HSE06 run on hafnium silicate (#141), Sb at the Hf position, charge 0, spin 1/2, about D2d symmetry, nucleus: Hf with 8 O at 2.11 to 2.26 Å, 6.59 Å from the atom with the most spin, mean of 4 alike (remark: this charge is never the stable one; the isotropic part lacks core polarization) finished: hafnium-177 hyperfine interaction tensor eigenvalue closest to zero = 2.86 MHz, ¹⁷⁷Hf HFC principal value Aii (second largest in magnitude) = 2.89 MHz, ¹⁷⁷Hf A-tensor eigenvalue of largest magnitude = 3.54 MHz